Simulation summary

monoclinic ordered Al0.625In0.125Ga0.25Sb0.25As0.75 (Pm), [010] axis strained by +2%, remaining dimensions unchanged by MACE-MPA-0 (machine-learned potential) → strain energy 3.216 meV per atom, uniaxial stress σ (positive in tension) 1.973 GPa
B1 LiF, +1% biaxial strain parallel to (001), zero out-of-plane strain by PET-OMAD-S (machine-learned potential) → strain energy 0.877 meV per atom, mean in-plane normal stress in the tension-positive convention 1.613 GPa
MgCdZn2Te4 (P3m1) by SevenNet-l3i5 (machine-learned potential) → volume 32.6 Å³ per atom
ScAsSe2Te, 2D slab by RPBE (remark: doubtful) → ionization potential (IP) 5.11 eV
monoclinic PtNi3Si4 (Pm) by MACE-MPA-0 (machine-learned potential) → volume 12.9 Å³ per atom
vacancy-ordered double perovskite Rb2TeCl6 (Fm-3m) by DFT-HSE06 → calculated min. direct gap 3.689 eV
rhombohedral ordered NaTa0.5Nb0.5O3 (R3), +0.75% isotropic strain within the (0001) plane by DFT-PBE → strain energy 1.300 meV per atom, mean in-plane normal stress in the tension-positive convention 2.060 GPa
trigonal Si6GeC5 (P31m), under uniaxial strain of -1.5% in the [11-20] direction by DFT-r2SCAN → volume 11.6 Å³ per atom
SnO2 (P3221) by DFT-PBEsol → lowest Γ-point phonon frequency excluding acoustic modes (imaginary reported as negative) 96.21 cm^-1
monoclinic ordered Al0.25Ga0.75Sb (Cm) by DFT-PBE (remark: doubtful: it includes the strain energy of another functional's geometry) → formation enthalpy -0.14 eV per atom
monoclinic ordered PbTe0.5Se2.5 (C2/c) by MACE-MPA-0 (machine-learned potential) → formation enthalpy -0.18 eV per atom
monoclinic In4BP5 (Cm) by GFN1-xTB (tight binding) → volume 23.2 Å³ per atom